DFT results

With DFT (r2SCAN), we obtain for SrLi4K2Ge8Si16P24 (space group P4/m, no. 83) a shear modulus of 21 GPa and a Young's modulus of 51 GPa.
Calculations on TlO(OH) (space group Pmn21) with r2SCAN+rVV10 yield a shear modulus of 37 GPa and a Young's modulus of 99 GPa.